Within harmonic transition-state theory on optB88-vdW//rev-vdW-DF2, the reaction HCOOH* → HCOO* + H* on Ru(10-15) precovered with 1.8 (EtCp) per nm² (1.69 nm² cell) (remark: the same calculation in rev-vdW-DF2 missed its lab check on clean surfaces' barriers) is found to have a log10 of the reverse rate coefficient in s⁻¹ per surface site at 300 °C, for unit coverages of the reacting species of -1.7.